DFT results

r²SCAN+rVV10 gives Ta2TeSe8 [I422, #97] a stiffness matrix element C11 of 43.3 GPa, a stiffness matrix element C12 of 24.9 GPa, a stiffness matrix element C13 of 4.7 GPa, a stiffness matrix element C33 of 123 GPa, a stiffness matrix element C44 of 1.4 GPa and a stiffness matrix element C66 of 22.3 GPa.
r²SCAN predicts that Gd2GeO5 [Pnma] has a stiffness matrix element C44 of 92.1 GPa, a stiffness matrix element C55 of 65.2 GPa and a stiffness matrix element C66 of 87.8 GPa.
r²SCAN predicts that BaSr3Ca8 intermetallic [Cm, #8] has a stiffness matrix element C46 of 2.4 GPa.
r²SCAN gives Ag2CoV2S6 [C2/m] a stiffness matrix element C11 of 173 GPa, a stiffness matrix element C12 of 34.6 GPa, a stiffness matrix element C13 of 38.4 GPa, a stiffness matrix element C22 of 129 GPa, a stiffness matrix element C23 of 27.6 GPa and a stiffness matrix element C33 of 104 GPa.
r²SCAN gives CsErP4O12 [P2_1/c, #14] a stiffness matrix element C46 of -15.7 GPa.
r²SCAN+rVV10 gives KAlPo2 [I4/mcm] a stiffness matrix element C11 of 33.4 GPa, a stiffness matrix element C12 of 14.8 GPa, a stiffness matrix element C13 of 10.8 GPa, a stiffness matrix element C33 of 58.7 GPa, a stiffness matrix element C44 of 15.0 GPa and a stiffness matrix element C66 of 13.0 GPa.
r²SCAN+U predicts that CaCr2(P2O7)2 [P1, #1] has a stiffness matrix element C24 of 1.8 GPa, a stiffness matrix element C25 of 8.9 GPa, a stiffness matrix element C26 of 23.3 GPa, a stiffness matrix element C34 of 19.1 GPa, a stiffness matrix element C35 of 13.0 GPa and a stiffness matrix element C36 of -15.1 GPa.
r²SCAN+U gives Ca2SnVO6 (calcium tin vanadium oxide) [P2_1/c, #14] a stiffness matrix element C44 of 103 GPa, a stiffness matrix element C55 of 86.4 GPa, a stiffness matrix element C66 of 98.6 GPa, a stiffness matrix element C15 of -3.8 GPa, a stiffness matrix element C25 of 4.2 GPa and a stiffness matrix element C35 of -5.2 GPa.
r²SCAN+U gives Bi2FeF8 [C2/m] a stiffness matrix element C46 of 13.0 GPa.
r²SCAN+rVV10 gives AlPSe [C2/m, #12] a stiffness matrix element C44 of 29.1 GPa, a stiffness matrix element C55 of 16.8 GPa, a stiffness matrix element C66 of 12.4 GPa, a stiffness matrix element C15 of -0.3 GPa, a stiffness matrix element C25 of -1.2 GPa and a stiffness matrix element C35 of -18.8 GPa.
r²SCAN+rVV10 predicts that CH8CuN2O5P2 [C2/c, #15] has a stiffness matrix element C44 of 7.3 GPa, a stiffness matrix element C55 of 19.0 GPa, a stiffness matrix element C66 of 4.4 GPa, a stiffness matrix element C15 of 1.0 GPa, a stiffness matrix element C25 of -3.4 GPa and a stiffness matrix element C35 of 10.9 GPa.
r²SCAN predicts that Sc2Mn3Al intermetallic [C2, #5] has a stiffness matrix element C11 of 150 GPa, a stiffness matrix element C12 of 34.3 GPa, a stiffness matrix element C13 of 35.6 GPa, a stiffness matrix element C22 of 133 GPa, a stiffness matrix element C23 of 27.5 GPa and a stiffness matrix element C33 of 164 GPa.
r²SCAN gives La2Co4GeSi3 [P4mm, #99] a stiffness matrix element C11 of 222 GPa, a stiffness matrix element C12 of 50.8 GPa, a stiffness matrix element C13 of 79.6 GPa, a stiffness matrix element C33 of 133 GPa, a stiffness matrix element C44 of 92.2 GPa and a stiffness matrix element C66 of 78.8 GPa.
r²SCAN gives CaPdP2O7 [Imma] a stiffness matrix element C44 of 55.2 GPa, a stiffness matrix element C55 of 31.4 GPa and a stiffness matrix element C66 of 23.9 GPa.
r²SCAN gives CaAg2MgF6 (calcium silver magnesium fluoride) [P2_1/c, #14] a stiffness matrix element C44 of 26.1 GPa, a stiffness matrix element C55 of 21.9 GPa, a stiffness matrix element C66 of 32.6 GPa, a stiffness matrix element C15 of 0.9 GPa, a stiffness matrix element C25 of 3.6 GPa and a stiffness matrix element C35 of -5.2 GPa.
r²SCAN predicts that Rb2LiPO4 [Cmc2_1, #36] has a stiffness matrix element C11 of 100 GPa, a stiffness matrix element C12 of 22.0 GPa, a stiffness matrix element C13 of 14.3 GPa, a stiffness matrix element C22 of 59.2 GPa, a stiffness matrix element C23 of 26.9 GPa and a stiffness matrix element C33 of 73.9 GPa.